| Crystal | Symmetry | Functional | Result |
|---|---|---|---|
| Ti15VS32 | C2/m | r2SCANh | calculated density 3.16 g/cm3; energy relative to competing phases 28 meV atom⁻¹ |
| O₅Sn₂Zn | #63 | DFT (r2SCAN) | calculated density 6.08 g/cm3; energy relative to competing phases 85 meV atom⁻¹; cohesive energy of the solid 4.50 eV atom⁻¹ |